First-principles data

Compound; Symmetry; Case; Method; Result
ordered Sn0.1875Ge0.4375Si0.375; R3m; -; DFT-r2SCAN; "unit cell dimension a 4.071 angstrom; c lattice constant 79.82 angstrom; theoretical density 4.493 g/cm^3; average nearest-neighbour interatomic distance 2.455 angstrom"
Cs3NbO4 (cesium niobium oxide); Imm2; +1.5% biaxial strain in the (001) plane, other dimensions held; DFT-PBEsol; "E_strain 1.225 meV per atom; mean biaxial stress (tension positive) 0.677 GPa"
Cd2LuSbO6; C2/m; -; MACE-MPA-0 (machine-learned potential); formation energy per atom -2.04 eV atom⁻¹
HfTi2S6 (hafnium titanium sulfide); P-31m; -; MACE-MPA-0+D3(BJ) (machine-learned potential); "elastic tensor component C44 12.19 GPa; Poisson's ratio (Voigt–Reuss–Hill average) 0.237"